Simulation summary

harmonic transition-state theory on optB88-vdW//rev-vdW-DF2 gives Mo(CO)2(NO)* → Mo(CO)2* + NO* on Mo(110) (remark: the same calculation in rev-vdW-DF2 missed its lab check on barriers; the barrier may be far too high, as the path may not begin at the reactant's lowest pose; no saddle, as the path falls straight to the products) a base-10 logarithm of the forward reaction rate constant in s⁻¹ at 200 °C of 5.6, a base-10 logarithm of the forward reaction rate constant in s⁻¹ at 300 °C of 6.8, a base-10 logarithm of the forward reaction rate constant in s⁻¹ at 400 °C of 7.7 and a log10 kb (s⁻¹ per site, unit coverages) at 300 °C of 7.3.

harmonic transition-state theory on RPBE//rev-vdW-DF2 predicts that SiCl2CH2CHCH2* → SiClCH2CHCH2* + Cl* on the Ni/Si-terminated NiSi(010) surface (lattice parameters b < a < c) has a base-10 logarithm of the forward reaction rate constant in s⁻¹ at 200 °C of 10.2, a base-10 logarithm of the forward reaction rate constant in s⁻¹ at 300 °C of 10.6, a base-10 logarithm of the forward reaction rate constant in s⁻¹ at 400 °C of 10.9 and a log10 kb (s⁻¹ per site, unit coverages) at 300 °C of 8.1.

harmonic transition-state theory on r2SCAN+rVV10//rev-vdW-DF2 gives the reaction Ru(C6H6)(chd)* → Ru(chd)* + C6H6* on Ru(10-15) precovered with 5.9 NH per nm² (1.69 nm² cell, chd: 1,3-cyclohexadiene) (remark: the same calculation in rev-vdW-DF2 missed its lab check on clean surfaces' barriers; the layer rearranges into a higher form than its reference, and a lower one may exist; the search may have missed a lower arrangement of the layer; may be too fast, as any rise to the separated fragments isn't counted) a base-10 logarithm of the forward reaction rate constant in s⁻¹ at 200 °C of 9.5, a base-10 logarithm of the forward reaction rate constant in s⁻¹ at 300 °C of 10.2, a base-10 logarithm of the forward reaction rate constant in s⁻¹ at 400 °C of 10.7 and a log10 of the reactive sticking coefficient at 300 °C, neglecting site blocking by the layer of 0.0.

harmonic transition-state theory on optB88-vdW//rev-vdW-DF2 predicts that the reaction Hf(MeCp)2(NH)* + H* → Hf(MeCp)(NH)* + MeCpH* on Hf/N-terminated HfN(100) (MeCpH: 1-methylcyclopentadiene) (remark: the same calculation in rev-vdW-DF2 missed its lab check on barriers; an adsorbate's ring lies on the surface, and has nearly left its metal; the barrier may be far too high, as the path may not begin at the reactant's lowest pose; only an estimate, as no saddle converged) has a base-10 logarithm of the per-site forward rate constant in s⁻¹ at 200 °C and unit coverages of -3.8, a base-10 logarithm of the per-site forward rate constant in s⁻¹ at 300 °C and unit coverages of -0.9 and a base-10 logarithm of the per-site forward rate constant in s⁻¹ at 400 °C and unit coverages of 1.2.

harmonic transition-state theory on optB88-vdW//rev-vdW-DF2 predicts that the surface reaction SiCl3I_ads → SiCl2I_ads + Cl_ads on CoSi2(110), Co/Si termination (remark: the same calculation in rev-vdW-DF2 missed its lab check on barriers; a lower path, on which other bonds change too, may exist) has a base-10 logarithm of the forward reaction rate constant in s⁻¹ at 200 °C of 5.4, a base-10 logarithm of the forward reaction rate constant in s⁻¹ at 300 °C of 6.8, a base-10 logarithm of the forward reaction rate constant in s⁻¹ at 400 °C of 7.8, a log10 kb (s⁻¹ per site, unit coverages) at 300 °C of -3.4 and a log10 of the reaction probability per incident gas molecule at 300 °C of -3.4.

harmonic transition-state theory on r2SCAN+rVV10//rev-vdW-DF2 gives the reaction IrCp(CO)2* → IrCp(CO)* + CO* on Ir(111) precovered with 5.0 O per nm² (1.61 nm² of surface per periodic cell) (remark: the same calculation in rev-vdW-DF2 missed its lab check on clean surfaces' barriers; an adsorbate's ring lies on the surface, and has nearly left its metal; may be too fast, as any rise to the separated fragments isn't counted) a base-10 logarithm of the forward reaction rate constant in s⁻¹ at 200 °C of 7.3, a base-10 logarithm of the forward reaction rate constant in s⁻¹ at 300 °C of 8.3 and a base-10 logarithm of the forward reaction rate constant in s⁻¹ at 400 °C of 9.0.

harmonic transition-state theory on r2SCAN+rVV10//rev-vdW-DF2 gives dissociation of adsorbed CH3N(CH2)CH3 into CH3N(CH2)CH2* and H* on Al-terminated Ni2Al3(10-11) (remark: the same calculation in rev-vdW-DF2 missed its lab check on barriers) a base-10 logarithm of the forward reaction rate constant in s⁻¹ at 200 °C of -0.8, a base-10 logarithm of the forward reaction rate constant in s⁻¹ at 300 °C of 1.6, a base-10 logarithm of the forward reaction rate constant in s⁻¹ at 400 °C of 3.2 and a log10 kb (s⁻¹ per site, unit coverages) at 300 °C of -3.4.

harmonic transition-state theory on rev-vdW-DF2 gives the dissociation of adsorbed SiH2Cl2 into adsorbed SiHCl2 and H on the F-covered, Si-terminated TaSi2(10-12) surface (15.7 F nm⁻²) (1.53 nm² of surface per periodic cell) (remark: this method missed its lab check on clean surfaces' barriers; the surface itself rearranges; the layer rearranges into a lower form than its reference; it may split as it lands; the layer has a lower arrangement that the search missed; counts from the reactant's rearranged layer; the search may have missed a lower arrangement of the layer; may include a further rebuilding of the surface) a base-10 logarithm of the forward reaction rate constant in s⁻¹ at 200 °C of -6.3, a base-10 logarithm of the forward reaction rate constant in s⁻¹ at 300 °C of -3.1 and a base-10 logarithm of the forward reaction rate constant in s⁻¹ at 400 °C of -0.9.

harmonic transition-state theory on optB88-vdW//rev-vdW-DF2 gives the reaction Rh(acac)(cod)* → Rh(cyclo[CH2CH2CHCHCH2CHCHCH])(acac)* + H* on Rh(211) precovered with 11.2 B per nm² (1.78 nm² cell, acac: acetylacetonate, cod: 1,5-cyclooctadiene) (remark: the same calculation in rev-vdW-DF2 missed its lab check on clean surfaces' barriers; the surface itself rearranges; the barrier may be far too high, as the path may not begin at the reactant's lowest pose; may be too fast, as any rise to the separated fragments isn't counted) a base-10 logarithm of the forward reaction rate constant in s⁻¹ at 200 °C of 2.6, a base-10 logarithm of the forward reaction rate constant in s⁻¹ at 300 °C of 4.4 and a base-10 logarithm of the forward reaction rate constant in s⁻¹ at 400 °C of 5.7.

harmonic transition-state theory on rev-vdW-DF2 predicts that the bond-breaking step CH3N(CH2)CH2CH(CH3)O* → CH3NCH2CH(CH3)O* + CH2* on the Al/Cu-terminated (101) slab of θ-CuAl2 (remark: this method missed its lab check on barriers; the surface itself rearranges) has a base-10 logarithm of the forward reaction rate constant in s⁻¹ at 200 °C of 2.4, a base-10 logarithm of the forward reaction rate constant in s⁻¹ at 300 °C of 4.4 and a base-10 logarithm of the forward reaction rate constant in s⁻¹ at 400 °C of 5.8.

harmonic transition-state theory on RPBE//rev-vdW-DF2 predicts that the reaction ScCp3* → Sc(cyclo[CCHCHCHCH])Cp2* + H* on Al/Sc-terminated Al3Sc(111) precovered with 6.9 H per nm² (2.03 nm² cell) (remark: the surface itself rearranges; the search may have missed a lower arrangement of the layer; only an estimate, as no saddle converged; may be too fast, as any rise to the separated fragments isn't counted) has a base-10 logarithm of the forward reaction rate constant in s⁻¹ at 200 °C of 2.1, a base-10 logarithm of the forward reaction rate constant in s⁻¹ at 300 °C of 3.9 and a base-10 logarithm of the forward reaction rate constant in s⁻¹ at 400 °C of 5.2.

harmonic transition-state theory on rev-vdW-DF2 predicts that the reaction Pt(cod)* + O* → Pt* + cyclo[CH(O)CH2CH2CHCHCH2CH2CH]* on Pt(111) (cod: 1,5-cyclooctadiene) (remark: this method missed its lab check on barriers; the saddle is only one stage's, and another may be higher; DFT didn't follow the whole path) has a base-10 logarithm of the per-site forward rate constant in s⁻¹ at 200 °C and unit coverages of -15.0, a base-10 logarithm of the per-site forward rate constant in s⁻¹ at 300 °C and unit coverages of -10.3, a base-10 logarithm of the per-site forward rate constant in s⁻¹ at 400 °C and unit coverages of -7.1 and a log10 kb (s⁻¹ per site, unit coverages) at 300 °C of 2.6.